Computed values

C2MnO6Sr (space group P63/m, hexagonal); r²SCAN+U; density: 3.57 g/cm³; energy above competing phases: 24 meV/atom
AlNOZn (space group R3m, rhombohedral), temperature: 300, grain: 20, mass of: Al, mass: 69.7; Boltzmann equation in PET-MAD, on a structure that the potential relaxed and DFT didn't, with Al's mass set to 69.7; mean lattice thermal conductivity in grains of 20 nm at 300 K by the Boltzmann equation in a learned potential, with one element's mass changed: 12.52 W/(m K)
C5Cl4Hf7 (space group P-3m1, trigonal); DFT (PBEsol); volume: 16.0 Å³ per atom
AgSc2AsTe2 (space group R-3m); r²SCAN+rVV10; volume: 23.9 Å³ per atom
AlGaSc2 (space group Amm2, orthorhombic); r2SCAN meta-GGA; volume: 19.8 Å³ per atom
Au2SbTl (space group P-6m2, hexagonal); r2SCAN meta-GGA; net magnetic moment: 0.00 μB per atom
In3Ir2RhZr3 (space group P-62m, hexagonal); r2SCAN meta-GGA; bulk modulus: 157 GPa
CoNiSi4 (space group P4/mmm, tetragonal); DFT (PBEsol); phonon-limited resistivity at 300 K along the best direction: 6.58 μΩ cm; ratio of the highest to the lowest resistivity by direction: 1.15; phonon-limited resistivity at 77 K by Ziman's formula: 0.59 μΩ cm; rise of the phonon-limited resistivity with temperature at 300 K: 0.422 % per K; Drude lifetime of the electrons at 300 K: 22.1 fs; plasma energy in PBEsol: 5.67 eV